{"compound": "Al5Co2Ta", "space_group": "I4/mmm", "method": "r²SCAN", "density [g/cc]": 6.70, "signed distance to the hull of all other phases (positive above) [meV atom⁻¹]": 25, "crystal binding energy relative to isolated atoms [eV per atom]": 4.84, "density of states at the Fermi energy [per eV per atom]": 0.14}